Simulation summary

DFT (r2SCAN) run on amorphous In-Ga-Zn oxide (In:Ga:Zn = 2:1:3), 20 non-hydroxyl O atoms (those within 4 Å of the defect) at an O vacancy holding two H (charge +2; as one H on metal and a hydroxyl; the missing O was bonded to 1 In and 3 Zn; nearest metals Zn at 1.7 Å, Zn at 2.2 Å, Zn at 2.2 Å, In at 2.5 Å and Zn at 3.0 Å) (remark: not checked against measurements; a learned potential made the glass; without the cell's charged background, about 0.2 eV higher per unit of positive charge) finished: average initial-state O 1s BE shift vs. the same atoms in the defect-free cell = 0.12 eV
harmonic transition-state theory on r²SCAN+rVV10//rev-vdW-DF2 run on elementary step MoOF* + * → MoO* + F* on Mo(111) (remark: the same calculation in rev-vdW-DF2 missed its lab check on barriers) finished: decadic logarithm of the forward rate coefficient in s⁻¹ at 200 °C = 7.4, decadic logarithm of the forward rate coefficient in s⁻¹ at 300 °C = 8.4, decadic logarithm of the forward rate coefficient in s⁻¹ at 400 °C = 9.1, log10 of the reverse rate coefficient in s⁻¹ per surface site at 300 °C, for unit coverages of the reacting species = 11.2